Calculated properties

MgZn₂BaSi₂O₈ (P3̄, no. 147) by CAM-B3LYP => calculated bandgap energy 8.9 eV